First-principles data

Formula, Symmetry, System, Method, Remark, Surface energy [J/m2]
Zr2O, Pnnm, "(010) surface, 8.5 Å thick film", DFT (PBEsol), -, 2.52
BaRh2Zn, R-3m, "(11-20) surface, 4.4 Å thick film", HSE06 hybrid DFT, doubtful: it includes the strain energy of another functional's geometry, 1.03
Ta3C2, R-3m, "(11-20) surface, 10.9 Å thick film", SCAN+rVV10, doubtful: it includes the strain energy of another functional's geometry, 3.80
hexagonal gadolinium oxide, P-3m1, "(0001) surface, 11.7 Å thick film", rigid-ion Morse (force field), -, 0.55
Y2Pt2Bi, P4/mbm, "(100) surface, 3.9 Å film", PET-OMAD-S (machine-learned potential), -, 1.30
V5Cr, P6_3/mmc, "(10-10) surface, 12.8 Å thick film", SevenNet-0 (machine-learned potential), -, 2.53
Ti2Se3, P2_1/m, "(010) surface, 5.3 Å thick film", PET-OMat-S (machine-learned potential), -, 0.62
Ta4In, C2/m, "(100) surface, 6.8 Å thick film", r2SCAN meta-GGA, "doubtful: the cells may differ in a second way, such as a distortion that only some of them made, so their differences needn't come from the stated change", 3.61
La6ZnIn5, Cmmm, "(100) surface, 8.2 Å thick film", PET-OMat-S (machine-learned potential), -, 0.69
InGa2P2Sb, Imm2, "(010) surface, 8.2 Å film", PET-MAD-S 1.6+D3(BJ) (machine-learned potential), -, 0.76
GaSb (gallium antimonide), I-4m2, "(100) surface, 13.6 Å thick film", HSE06 hybrid DFT, doubtful: it includes the strain energy of another functional's geometry, 0.41
Rb2NiH4, I4/mmm, "(100) surface, 8.8 Å film", PET-OMat-S (machine-learned potential), -, 0.22
half-Heusler ZrNiGe, F-43m, "(110) surface, 4.1 Å film", HSE06 hybrid DFT, doubtful: it includes the strain energy of another functional's geometry, 2.09
FePt5Zn4, P4/mmm, "(101) surface, 11.1 Å thick film", optB88-vdW, doubtful: it includes the strain energy of another functional's geometry, 2.24
RuPS, P2_1/c, "(001) surface, 5.4 Å thick film", PET-OMAD-S (machine-learned potential), -, 1.05
Pd5Te, C2/m, "(010) surface, 7.9 Å film", HSEsol, doubtful: it includes the strain energy of another functional's geometry, 1.55
HfNi2Si2, I4/mmm, "(100) surface, 5.6 Å film", DFT (PBEsol), -, 2.51
Rh4Ni, I4/m, "(100) surface, 8.8 Å film", PET-OMat-S (machine-learned potential), -, 2.58
Pt2Cu3, P4_2/m, "(110) surface, 8.2 Å thick film", PET-OMAD-S (machine-learned potential), -, 2.09
TiAu2, I4/mmm, "(101) surface, 9.5 Å film", PET-OMat-S (machine-learned potential), -, 1.73
Nb3Ir4Zn, P4/mmm, "(110) surface, 8.1 Å thick film", HSE06 hybrid DFT, doubtful: it includes the strain energy of another functional's geometry, 2.80
TiCo3Al2, Cmmm, "(010) surface, 12.2 Å film", PET-OMat-S (machine-learned potential), -, 2.06
IrRh3, Pmmm, "(110) surface, 8.8 Å thick film", SevenNet-0 (machine-learned potential), -, 1.73
Hf2Au8Zn, Immm, "(001) surface, 6.3 Å thick film", mBEEF, doubtful: it includes the strain energy of another functional's geometry, 1.29